First-principles data

crystal & case & theory & remark & result \\
\hline
solid Pt(C9H5F5NO)2 (C9H5F5NO has SMILES [O-]C(=Cc1ccccn1)C(F)(F)C(F)(F)F) & molecular crystal, space group P21/c, 2 formula units per primitive cell, hypothetical packing copied from the Pd analogue & rev-vdW-DF2 & this method missed its lab check on differences between like compounds; this functional's sublimation energies depend on the pseudopotentials & static sublimation energy without vibrational contributions 156.6 kJ mol⁻¹; sublimation enthalpy at 298 K, estimated as the static lattice energy magnitude minus 2RT 151.6 kJ mol⁻¹; energy required to separate the crystal into isolated molecules frozen at their crystal geometry 160.9 kJ mol⁻¹; energy change on relaxing an isolated molecule from its crystal geometry -4.4 kJ mol⁻¹ \\
solid Zr(C12H26N2O2)(OiPr)2 (C12H26N2O2 has SMILES CN(CCN(C)CC(C)(C)[O-])CC(C)(C)[O-]) & molecular crystal, space group P-1, 2 formula units per primitive cell, hypothetical packing copied from the Ti analogue & r2SCAN+rVV10//rev-vdW-DF2 & the same calculation in rev-vdW-DF2 missed its lab check on differences between like compounds & static sublimation energy without vibrational contributions 127.1 kJ mol⁻¹; sublimation enthalpy at 298 K, estimated as the static lattice energy magnitude minus 2RT 122.2 kJ mol⁻¹ \\
solid C3H6Cl6Si3 (SMILES Cl[Si]1(Cl)C[Si](Cl)(Cl)C[Si](Cl)(Cl)C1) & molecular crystal, space group P-1, 2 formula units per primitive cell & r2SCAN-D4//rev-vdW-DF2 & the same calculation in rev-vdW-DF2 missed its lab check on differences between like compounds & static sublimation energy without vibrational contributions 90.3 kJ mol⁻¹; enthalpy of sublimation at 298 K 85.8 kJ mol⁻¹; change in D4 dispersion energy on sublimation (static, gas minus crystal) 61.7 kJ mol⁻¹ \\
solid Ti(C5Me5)2(NH2) & molecular crystal, space group P21/c, 4 formula units per primitive cell & r2SCAN+rVV10//rev-vdW-DF2 & the same calculation in rev-vdW-DF2 missed its lab check on differences between like compounds & static sublimation energy without vibrational contributions 123.6 kJ mol⁻¹; sublimation enthalpy at 298 K, estimated as the static lattice energy magnitude minus 2RT 118.6 kJ mol⁻¹ \\
solid C8H24N4O4Si (SMILES CN(C)O[Si](ON(C)C)(ON(C)C)ON(C)C) & molecular crystal, space group P21/c, 4 formula units per primitive cell & r2SCAN-D4//rev-vdW-DF2 & the same calculation in rev-vdW-DF2 missed its lab check on differences between like compounds & static sublimation energy without vibrational contributions 102.0 kJ mol⁻¹; sublimation enthalpy at 298 K, estimated as the static lattice energy magnitude minus 2RT 97.0 kJ mol⁻¹; change in D4 dispersion energy on sublimation (static, gas minus crystal) 60.0 kJ mol⁻¹ \\
solid Cu(C5H2F7N2)2 (C5H2F7N2 has SMILES N=C(C(F)=C([NH-])C(F)(F)F)C(F)(F)F) & molecular crystal, space group P-1, 4 formula units per primitive cell & rev-vdW-DF2 & this method missed its lab check on differences between like compounds; this functional's sublimation energies depend on the pseudopotentials & static sublimation energy without vibrational contributions 117.7 kJ mol⁻¹; sublimation enthalpy at 298 K, estimated as the static lattice energy magnitude minus 2RT 112.7 kJ mol⁻¹; energy required to separate the crystal into isolated molecules frozen at their crystal geometry 126.7 kJ mol⁻¹; energy change on relaxing an isolated molecule from its crystal geometry -9.1 kJ mol⁻¹ \\
solid Al(iPr-guan)2H & molecular crystal, space group P21/c, 4 formula units per primitive cell & r2SCAN-D4//rev-vdW-DF2 & the same calculation in rev-vdW-DF2 missed its lab check on differences between like compounds & static sublimation energy without vibrational contributions 120.9 kJ mol⁻¹; sublimation enthalpy at 298 K, estimated as the static lattice energy magnitude minus 2RT 115.9 kJ mol⁻¹; change in D4 dispersion energy on sublimation (static, gas minus crystal) 83.1 kJ mol⁻¹ \\
solid Ir(C12H21Si)(C2H4)2 (C12H21Si has SMILES Cc1c(C)c([Si](C)(C)C)[c-](C)c1C) & molecular crystal, space group P-1, 2 formula units per primitive cell, hypothetical packing copied from the Rh analogue & PBE0-D4//rev-vdW-DF2 & the same calculation in rev-vdW-DF2 missed its lab check on differences between like compounds & static sublimation energy without vibrational contributions 101.0 kJ mol⁻¹; sublimation enthalpy at 298 K, estimated as the static lattice energy magnitude minus 2RT 96.0 kJ mol⁻¹; change in D4 dispersion energy on sublimation (static, gas minus crystal) 115.5 kJ mol⁻¹ \\
sublimation 1/2 Ga2(C7H13N2)2(Me)4(s) → GaC9H19N2(g) (C7H13N2 has SMILES CC(C)[N-]C1=NCCC1) & molecular crystal, space group P21/c, 2 formula units per primitive cell, hypothetical packing copied from the Al analogue & r2SCAN+rVV10//rev-vdW-DF2 & the same calculation in rev-vdW-DF2 missed its lab check on differences between like compounds & static sublimation energy without vibrational contributions 128.4 kJ mol⁻¹; enthalpy of sublimation at 298 K 121.5 kJ mol⁻¹ \\
sublimation Cu2(iPr-amd)2(s) → Cu2(iPr-amd)2(g) & molecular crystal, space group C2/c, 4 formula units per primitive cell & r2SCAN-D4//rev-vdW-DF2 & the same calculation in rev-vdW-DF2 missed its lab check on differences between like compounds & static sublimation energy without vibrational contributions 134.0 kJ mol⁻¹; enthalpy of sublimation at 298 K 130.3 kJ mol⁻¹; change in D4 dispersion energy on sublimation (static, gas minus crystal) 87.1 kJ mol⁻¹ \\
sublimation 1/2 Os2(C5HF6N2)2(CO)6(s) → OsC8F6HN2O3(g) (C5HF6N2 has SMILES FC(F)(F)c1cc(C(F)(F)F)[n-]n1) & molecular crystal, space group P-421m, 2 formula units per primitive cell & rev-vdW-DF2 & this method missed its lab check on differences between like compounds; this functional's sublimation energies depend on the pseudopotentials & static sublimation energy without vibrational contributions 310.9 kJ mol⁻¹; enthalpy of sublimation at 298 K 302.0 kJ mol⁻¹ \\
sublimation 1/2 Al2(C5H8N3)2(Me)4(s) → AlC7H14N3(g) (C5H8N3 has SMILES C1CN2CC[N-]C2=N1) & molecular crystal, space group P-1, 2 formula units per primitive cell, an ordered model of a disordered crystal & PBE0-D4//rev-vdW-DF2 & the same calculation in rev-vdW-DF2 missed its lab check on differences between like compounds & static sublimation energy without vibrational contributions 204.1 kJ mol⁻¹; sublimation enthalpy at 298 K, estimated as the static lattice energy magnitude minus 2RT 199.2 kJ mol⁻¹ \\
sublimation 1/4 Zn4(OCH2tBu)4(Et)4(s) → ZnC7H16O(g) & molecular crystal, space group P42/n, 2 formula units per primitive cell & PBE0-D4//rev-vdW-DF2 & the same calculation in rev-vdW-DF2 missed its lab check on differences between like compounds & static sublimation energy without vibrational contributions 153.3 kJ mol⁻¹; enthalpy of sublimation at 298 K 148.7 kJ mol⁻¹ \\
vaporization of solid VF₅ to VF₅(g) & chain structure, space group Pnma, 8 formula units per primitive cell & r2SCAN+rVV10//rev-vdW-DF2 & the same calculation in rev-vdW-DF2 missed its lab check on differences between like compounds & static sublimation energy without vibrational contributions 65.3 kJ mol⁻¹; sublimation enthalpy at 298 K, estimated as the static lattice energy magnitude minus 2RT 60.4 kJ mol⁻¹ \\
solid Ti(C14H16Ge) (C14H16Ge has SMILES [CH3][Ge]([CH3])([C]1=CC=CC=C[CH-]1)[c-]1cccc1) & molecular crystal, space group Pnma, 4 formula units per primitive cell & r2SCAN-D4//rev-vdW-DF2 & the same calculation in rev-vdW-DF2 missed its lab check on differences between like compounds & static sublimation energy without vibrational contributions 99.2 kJ mol⁻¹; sublimation enthalpy at 298 K, estimated as the static lattice energy magnitude minus 2RT 94.2 kJ mol⁻¹; change in D4 dispersion energy on sublimation (static, gas minus crystal) 61.4 kJ mol⁻¹ \\
solid Ba(C13H22N)2 (C13H22N has SMILES Cc1c(C)c(CCN(C)C)[c-](C)c1C) & molecular crystal, space group R-3c, 6 formula units per primitive cell & r2SCAN+rVV10//rev-vdW-DF2 & the same calculation in rev-vdW-DF2 missed its lab check on differences between like compounds & static sublimation energy without vibrational contributions 170.1 kJ mol⁻¹; sublimation enthalpy at 298 K, estimated as the static lattice energy magnitude minus 2RT 165.2 kJ mol⁻¹ \\